Q: What does hybrid DFT (HSE06) give for the aluminum indium gallium arsenide AlIn₂Ga₃As₆ (P31m)?
A: The computed band gap is 0.9 eV.

Task: estimate the GFN1-xTB (tight binding) result for Mo4S3Se4Te (Pm) (remark: doubtful: it relaxed to a cell whose proportions differ from the given one's by over 8%).
Answer: mean electron mass 0.99 m_e